First-principles data

Calculations on IrGeSe (P21) with HSE12s yield a calculated minimum direct band gap of 1.520 eV. With HSE06, we obtain for B substituting for N in Hf4CN (I41md) (1 in 6) (remark: doubtful: it includes the strain energy of another functional's geometry) a substitutional energy of 2.85 eV. With PET-OMat-S (machine-learned potential), we obtain for a neutral Hf antisite on the vanadium site (Hf(V)) in Hf-V-Rh compound Hf2V3Rh (R-3m) (24-atom supercell, referenced to the pure elements) an energy of formation of 0.79 eV. With HSE06, we obtain for a (1 1 0) slab of Ti-Co-Ni-Zn compound TiCoNiZn (F-43m) (6.1-Å-thick slab) a calculated E_gap of 0.00 eV.